Computed values

At the r2SCAN level, zinc-blende AlP (space group F-43m) shows a Frohlich coupling (hole) of 0.40 and a Frohlich coupling (electron) of 0.27.
At the HSE06+SOC level, Cu2CdGeTe3S (space group Cm) shows a undoped Seebeck coefficient (best conducting, 600 K) of 0 μV/K, a undoped Seebeck coefficient (best conducting, 900 K) of -55 μV/K, a undoped Seebeck coefficient (second, 600 K) of -309 μV/K, a undoped Seebeck coefficient (second, 900 K) of -176 μV/K, a undoped Seebeck coefficient (third, 600 K) of -335 μV/K and a undoped Seebeck coefficient (third, 900 K) of -229 μV/K.
According to r²SCAN+SOC, electrons in rock-salt ZnO (space group Fm-3m) has a Seebeck coefficient at 300 K (doping 1e+18 per cm³) of -299 μV/K, a Seebeck coefficient at 300 K (doping 1e+19 per cm³) of -125 μV/K and a Seebeck coefficient at 300 K (doping 1e+20 per cm³) of -32 μV/K.
At the r2SCAN level, Bi$_{3}$O$_{4}$Cl (space group C2/c) (at T = 300 K) shows a lattice thermal conductivity (a) of 0.64 W/(m K), a lattice thermal conductivity (b) of 0.99 W/(m K) and a lattice thermal conductivity (c) of 1.5 W/(m K).
At the r²SCAN+rVV10 level, BaYCuSe$_{3}$ (space group Cmcm) (at T = 300 K) shows a median speed (heat carriers along the worst direction) of 1.7 km/s and a median lifetime (heat carriers along the worst direction) of 17 ps.
At the r²SCAN and r²SCAN+rVV10 level, Sn(SO$_{4}$)$_{2}$·2H$_{2}$O (space group P2$_{1}$/c) shows a highest polar longitudinal frequency of 3105 cm-1.
According to HSE06, Ag2HgSiSeS3 (space group Cm) has an electronic permittivity of 6.44, a refractive index of 2.54, a birefringence of 0.139, a reflectance below the gap of 0.189 and an electronic polarisability of 28.5 Å³ per formula unit.
According to r²SCAN+rVV10 and r²SCAN, BaIn2As2 (space group P2/m) has an electron Frohlich coupling of 0.286, an electron polaron binding of 5.6 meV, an electron polaron mass of 0.12 m_e, a hole Frohlich coupling of 0.449, a hole polaron binding of 9.1 meV and a hole polaron mass of 0.26 m_e.
According to HSE06+SOC, CB electrons in SnAs$_{4}$Se$_{7}$ (space group P$\bar{3}$m1) has a Seebeck coefficient at 300 K (doping 1e+18 per cm³) of -316 μV/K, a Seebeck coefficient at 300 K (doping 1e+19 per cm³) of -130 μV/K and a Seebeck coefficient at 300 K (doping 1e+20 per cm³) of -45 μV/K.
At the r²SCAN+rVV10 level, CuZn$_{2}$GaTe$_{4}$ (space group I$\bar{4}$2m) (at T = 600 K) shows a lattice thermal conductivity (a) of 5.7 W/(m K), a lattice thermal conductivity (b) of 5.7 W/(m K) and a lattice thermal conductivity (c) of 5.7 W/(m K).
According to r2SCAN, InGa$_{2}$AlO$_{6}$ (space group C2/c) has an electron Frohlich coupling of 1.33, an electron polaron binding of 98 meV, an electron polaron mass of 0.37 m_e, a hole Frohlich coupling of 4.46, a hole polaron binding of 350 meV and a mean longitudinal polar phonon of 72 meV.
According to r2SCAN, Zr2NiAs2 (space group P63/mmc) has a mean phonon frequency (Zr) of 151 cm-1, a mean phonon frequency (Ni) of 197 cm-1 and a mean phonon frequency (As) of 202 cm-1.
At the r2SCAN level, BaLaSi4N7 (space group P63mc) (at 300 K) shows a cubic forces at classical thermal displacements percent of harmonic of 13, a four phonon percent of heat carrying phonons scattering of 6 and a tunnelling percent of conductivity of 10.
At the r2SCAN level, Mo$_{2}$GaC MAX phase (at T = 300 K) (remark: metallic, and in good metals electrons carry most of the heat; the lattice part leaves out scattering by electrons, so may be too high) shows an electronic thermal conductivity by Wiedemann Franz at 300 K of 23 W/(m K), a lattice thermal conductivity of 8.6 W/(m K), an isotopically pure lattice thermal conductivity of 9.4 W/(m K), a lattice thermal conductivity in 100 nm grains of 6.7 W/(m K), a lattice thermal diffusivity of 3.3 mm²/s, an isochoric heat capacity of 2.63 MJ/(m³ K) and a heat capacity weighted anharmonic linewidth percent of frequency of 1.0.
At the HSE06+SOC level, CaRh2Ge2 (space group I4/mmm) shows a undoped Seebeck coefficient with scattering by density of states (300 K) of 1 μV/K, a undoped Seebeck coefficient with scattering by density of states (600 K) of 2 μV/K and a undoped Seebeck coefficient with scattering by density of states (900 K) of 3 μV/K.
According to HSE06, CB electrons in Nd$_{4}$Cu$_{2}$O$_{7}$ (space group C2/m) has a Seebeck coefficient at 300 K (doping 1e+18 per cm³) of -401 μV/K, a Seebeck coefficient at 300 K (doping 1e+19 per cm³) of -210 μV/K, a Seebeck coefficient at 300 K (doping 1e+20 per cm³) of -67 μV/K and a Seebeck coefficient at 300 K (doping 1e+21 per cm³) of -58 μV/K.